{"formula": "bixbyite yttrium oxide", "case": "vacant O site, charge -1, spin 1/2, about C1 symmetry, nucleus: Y with 6 O at 2.24 to 2.38 Å, 3.9 Å from the atom with the most spin", "xc": "hybrid DFT (HSE06)", "remark": "hardly checked against measurements for such a metal; the orbital term is left out, and may be large; the isotropic part lacks core polarization", "A_iso(⁸⁹Y) [MHz]": -10.7, "axial component b of the ⁸⁹Y hyperfine tensor (where A∥ = a + 2b) [MHz]": -1.75}